Within r2SCAN, Ba2SeS2 (space group Cmc21) is found to have a density of 4.529 g/cm³, a mean nearest-neighbour (NN) spacing of 2.780 angstrom, an a of 8.350 angstrom, a b lattice parameter of 8.901 angstrom, a c of 8.243 angstrom and a mean nearest-neighbour distance of Se of 2.317 angstrom.
Within HSE06, RbCsGe2F6 (space group Pm) is found to have a density of 3.508 g/cm³, a mean nearest-neighbour (NN) spacing of 2.075 angstrom, an a of 5.112 angstrom, a b lattice parameter of 6.031 angstrom, a c of 7.677 angstrom and a lattice angle β of the conventional cell of 107.2 degrees.
Within rVV10, Te4Sb3AsCl4 (space group Cm) is found to have a density of 4.795 g/cm³, a mean nearest-neighbour (NN) spacing of 2.850 angstrom, an a of 12.64 angstrom, a b lattice parameter of 8.356 angstrom, a c of 9.409 angstrom and a lattice angle β of the conventional cell of 130.4 degrees.
Within r2SCAN, La3RuSb (space group Pm-3m) is found to have a density of 6.669 g/cm³, a mean nearest-neighbour (NN) spacing of 2.935 angstrom, an a of 5.420 angstrom and a mean Ru-site bond distance (CN = 6) of 2.710 angstrom.
Within r2SCAN, Ag2SbAlSe4 (space group I-4) is found to have a density of 5.088 g/cm³, a mean nearest-neighbour (NN) spacing of 2.516 angstrom, an a of 6.103 angstrom, a c of 11.92 angstrom and a mean Se-site bond distance (CN = 4) of 2.629 angstrom.
CdNaCs2F6 (space group Fm-3m) was studied in PBEsol, where its density equals 4.851 g/cm³, its mean nearest-neighbour (NN) spacing equals 2.359 angstrom, its a equals 8.902 angstrom and its mean Na-site bond distance (CN = 6) equals 2.310 angstrom.
Within r2SCAN, ZnHgRb2F6 (space group Fm-3m) is found to have a density of 5.671 g/cm³, a mean nearest-neighbour (NN) spacing of 2.258 angstrom, an a of 8.641 angstrom and a mean Hg-site bond distance (CN = 6) of 2.296 angstrom.
Within r2SCAN, Zr3IrZnNiAl3 (space group P-6) is found to have a density of 7.349 g/cm³, a mean nearest-neighbour (NN) spacing of 2.611 angstrom, an a of 6.730 angstrom, a c of 3.864 angstrom and a mean Zn-site bond distance (CN = 9) of 2.769 angstrom.
Bi3ScLu5Te3 (space group Cm) was studied in r2SCAN, where its density equals 9.451 g/cm³, its mean nearest-neighbour (NN) spacing equals 3.021 angstrom, its a equals 7.475 angstrom, its b lattice parameter equals 12.94 angstrom, its c equals 7.438 angstrom and its lattice angle β of the conventional cell equals 109.6 degrees.
Ca2OBrI (space group C2/m) was studied in r2SCAN, where its density equals 3.553 g/cm³, its mean nearest-neighbour (NN) spacing equals 2.510 angstrom, its a equals 14.96 angstrom, its b lattice parameter equals 4.185 angstrom, its c equals 9.259 angstrom and its lattice angle β of the conventional cell equals 102.3 degrees.
CdGeBr6 (space group R-3) was studied in r2SCAN, where its density equals 4.868 g/cm³, its mean nearest-neighbour (NN) spacing equals 2.546 angstrom, its a equals 6.604 angstrom, its c equals 18.00 angstrom and its mean Ge-site bond distance (CN = 6) equals 2.509 angstrom.
SrN3Cl (space group P21/m) was studied in HSE06, where its density equals 3.177 g/cm³, its mean nearest-neighbour (NN) spacing equals 1.857 angstrom, its a equals 5.420 angstrom, its b lattice parameter equals 4.245 angstrom, its c equals 7.636 angstrom and its lattice angle β of the conventional cell equals 100.9 degrees.
Within r2SCAN, Cu2IrTi (space group P4/mmm) is found to have a density of 11.57 g/cm³, a mean nearest-neighbour (NN) spacing of 2.584 angstrom, an a of 3.654 angstrom, a c of 3.946 angstrom and a mean Cu-site bond distance (CN = 12) of 2.654 angstrom.
Within r2SCAN, CrGe2 (space group Fmmm) is found to have a density of 8.021 g/cm³, a mean nearest-neighbour (NN) spacing of 2.557 angstrom and an average distance from Ge to its 14 nearest neighbors of 2.799 angstrom.
WTi5Sb2 (space group P-4m2) was studied in PBEsol, where its density equals 8.235 g/cm³, its mean nearest-neighbour (NN) spacing equals 2.611 angstrom, its a equals 5.097 angstrom, its c equals 5.175 angstrom and its mean W-site bond distance (CN = 14) equals 2.963 angstrom.
SrAs2O6 (space group P-31m) was studied in r2SCAN, where its density equals 4.935 g/cm³, its mean nearest-neighbour (NN) spacing equals 1.914 angstrom, its a equals 4.871 angstrom, its c equals 5.460 angstrom and its average distance from As to its 6 nearest neighbors equals 1.838 angstrom. As measured, SrAs2O6 (P-31m) has a = 4.85, c = 5.41 Å (PbSb2O6 type).